Simulation summary

Compound; Symmetry; Case; Theory; Remark; Result
alpha-quartz GeO2; -; Mg-for-Ge substitution, net spin 0 μB at charge 0 and 1 μB at charge -1, in a metastable form at charge -1; HISS; "it has rearranged away from the named sites; such values missed their lab check"; relaxation energy (charge 0, from the geometry of charge -1) 2.76 eV
diamond cubic Si; -; Tc at a substitutional site, net spin 1 μB at charge 0 and 0 μB at charge -1; DD-r2SCAN; such values missed their lab check; "relaxation energy (charge 0, from the geometry of charge -1) 0.06 eV; Huang Rhys factor (charge 0, from the geometry of charge -1) 1.8; effective phonon energy (charge 0, along the 0/-1 configuration coordinate) 36 meV; relaxation energy (charge -1, from the geometry of charge 0) 0.07 eV; Huang Rhys factor (charge -1, from the geometry of charge 0) 1.7; effective phonon energy (charge -1, along the 0/-1 configuration coordinate) 38 meV"
α-quartz SiO2; -; Sn-S pair (Sn_{Si}–S_{O}), net spin 0 μB at charge +2 and 1 μB at charge +1, in a metastable form at charge +2; HISS; "it has rearranged away from the named sites; one charge is never the lowest (negative U); a lower electronic state was found; such values missed their lab check"; "relaxation energy (charge +2, from the geometry of charge +1) 2.81 eV; relaxation energy (charge +1, from the geometry of charge +2) 3.91 eV"
anatase TiO2; I41/amd; N on O's site, net spin 0 μB at charge +5 and 1 μB at charge +4; HISS; "it has rearranged away from the named sites; one charge is never the lowest (negative U); an unsure charge correction; such values missed their lab check"; "relaxation energy (charge +5, from the geometry of charge +4) 1.71 eV; Huang Rhys factor (charge +5, from the geometry of charge +4) 40; effective phonon energy (charge +5, along the +5/+4 configuration coordinate) 39 meV; relaxation energy (charge +4, from the geometry of charge +5) 1.68 eV; Huang Rhys factor (charge +4, from the geometry of charge +5) 37; effective phonon energy (charge +4, along the +5/+4 configuration coordinate) 42 meV"
wurtzite AlN; P63mc; Ir on Al's site, net spin 0 μB at charge +2 and 1 μB at charge +1; HSE; such values missed their lab check; "relaxation energy (charge +2, from the geometry of charge +1) 0.74 eV; Huang Rhys factor (charge +2, from the geometry of charge +1) 13; effective phonon energy (charge +2, along the +2/+1 configuration coordinate) 49 meV; relaxation energy (charge +1, from the geometry of charge +2) 0.77 eV; Huang Rhys factor (charge +1, from the geometry of charge +2) 13; effective phonon energy (charge +1, along the +2/+1 configuration coordinate) 50 meV"
beta-Ga2O3; C2/m; P on O's site, on the O site with 4 Ga neighbours at a mean 2.01 Å, net spin 0 μB at charge +5 and 1 μB at charge +4; DD-r2SCAN; "it has rearranged away from the named sites; the same atoms are lower as another defect; one charge is never the lowest (negative U); an unsure charge correction; from an extrapolated curve; such values missed their lab check"; "relaxation energy (charge +4, from the geometry of charge +5) 2.06 eV; Huang Rhys factor (charge +4, from the geometry of charge +5) 52"
monoclinic ZrO2; P21/c; interstitial Zr, net spin 0 μB at charge +2 and 1 μB at charge +1; DD-r2SCAN; "a lower electronic state was found; such values missed their lab check"; "relaxation energy (charge +2, from the geometry of charge +1) 0.77 eV; Huang Rhys factor (charge +2, from the geometry of charge +1) 18; effective phonon energy (charge +2, along the +2/+1 configuration coordinate) 34 meV; relaxation energy (charge +1, from the geometry of charge +2) 0.75 eV; Huang Rhys factor (charge +1, from the geometry of charge +2) 17; effective phonon energy (charge +1, along the +2/+1 configuration coordinate) 34 meV"
alpha-BeO; -; F-for-O substitution, net spin 0 μB at charge +1 and 1 μB at charge 0; r²SCAN; "one charge is never the lowest (negative U); from an extrapolated curve; such values missed their lab check"; "relaxation energy (charge 0, from the geometry of charge +1) 2.11 eV; Huang Rhys factor (charge 0, from the geometry of charge +1) 36"
monoclinic HfO2; P21/c; vacancy-C pair (V_{O}–C_{O}), on the O site with 4 Hf neighbours at a mean 2.20 Å and the O site with 3 Hf neighbours at a mean 2.08 Å, net spin 0 μB at charge +2 and 1 μB at charge +1, in a metastable form at charge +2; HISS; "one charge is never the lowest (negative U); a lower electronic state was found; such values missed their lab check"; "relaxation energy (charge +2, from the geometry of charge +1) 1.63 eV; relaxation energy (charge +1, from the geometry of charge +2) 3.49 eV"
hexagonal La2O3; -; N-for-O substitution, net spin 2 μB at charge +3 and 1 μB at charge +2; r²SCAN; "one charge is never the lowest (negative U); such values missed their lab check"; "relaxation energy (charge +3, from the geometry of charge +2) 1.07 eV; Huang Rhys factor (charge +3, from the geometry of charge +2) 40; effective phonon energy (charge +3, along the +3/+2 configuration coordinate) 22 meV; relaxation energy (charge +2, from the geometry of charge +3) 1.18 eV; Huang Rhys factor (charge +2, from the geometry of charge +3) 47; effective phonon energy (charge +2, along the +3/+2 configuration coordinate) 20 meV"
periclase (MgO); -; H interstitial defect, net spin 1 μB at charge 0 and 0 μB at charge -1; r²SCAN; "one charge is never the lowest (negative U); such values missed their lab check"; "relaxation energy (charge 0, from the geometry of charge -1) 1.72 eV; Huang Rhys factor (charge 0, from the geometry of charge -1) 26; effective phonon energy (charge 0, along the 0/-1 configuration coordinate) 61 meV; relaxation energy (charge -1, from the geometry of charge 0) 1.92 eV; Huang Rhys factor (charge -1, from the geometry of charge 0) 27; effective phonon energy (charge -1, along the 0/-1 configuration coordinate) 67 meV"
Cu2O; Pn-3m; Mg on Cu's site, net spin 0 μB at charge +1 and 1 μB at charge 0; HISS; "it has rearranged away from the named sites; such values missed their lab check"; "relaxation energy (charge +1, from the geometry of charge 0) 0.29 eV; Huang Rhys factor (charge +1, from the geometry of charge 0) 19; effective phonon energy (charge +1, along the +1/0 configuration coordinate) 14 meV; relaxation energy (charge 0, from the geometry of charge +1) 0.23 eV; Huang Rhys factor (charge 0, from the geometry of charge +1) 15; effective phonon energy (charge 0, along the +1/0 configuration coordinate) 13 meV"
cubic InP; F-43m; P self-interstitial, net spin 0 μB at charge +1 and 1 μB at charge 0; HSE; "from an extrapolated curve; such values missed their lab check"; relaxation energy (charge 0, from the geometry of charge +1) 0.98 eV
wurtzite GaN; P63mc; vacancy-Cd pair (V_{Ga}–Cd_{Ga}), net spin 1 μB at charge +1 and 0 μB at charge 0; HISS; "the same atoms are lower as another defect; such values missed their lab check"; "relaxation energy (charge +1, from the geometry of charge 0) 0.72 eV; Huang Rhys factor (charge +1, from the geometry of charge 0) 18; effective phonon energy (charge +1, along the +1/0 configuration coordinate) 36 meV; relaxation energy (charge 0, from the geometry of charge +1) 0.76 eV; Huang Rhys factor (charge 0, from the geometry of charge +1) 18; effective phonon energy (charge 0, along the +1/0 configuration coordinate) 38 meV"
ordered Hf0.5Zr0.5O2; Pc; N interstitial defect, net spin 0 μB at charge -1 and 1 μB at charge -2; HISS; "one charge is never the lowest (negative U); from an extrapolated curve; such values missed their lab check"; "relaxation energy (charge -2, from the geometry of charge -1) 3.31 eV; Huang Rhys factor (charge -2, from the geometry of charge -1) 69"
tetragonal SrTiO3; -; Os-for-Ti substitution, net spin 0 μB at charge +4 and 1 μB at charge +3; r²SCAN; "depends on the cell's size; may include a distortion of the host itself; such values missed their lab check"; "relaxation energy (charge +4, from the geometry of charge +3) 0.62 eV; Huang Rhys factor (charge +4, from the geometry of charge +3) 13; effective phonon energy (charge +4, along the +4/+3 configuration coordinate) 33 meV; relaxation energy (charge +3, from the geometry of charge +4) 0.65 eV; Huang Rhys factor (charge +3, from the geometry of charge +4) 13; effective phonon energy (charge +3, along the +4/+3 configuration coordinate) 35 meV"
C; Fd-3m; Se at a substitutional site, net spin 0 μB at charge 0 and 1 μB at charge -1, in a metastable form at charge 0; r²SCAN; "one charge would lose its carrier to a band; from an extrapolated curve; such values missed their lab check"; "relaxation energy (charge -1, from the geometry of charge 0) 0.30 eV; Huang Rhys factor (charge -1, from the geometry of charge 0) 10"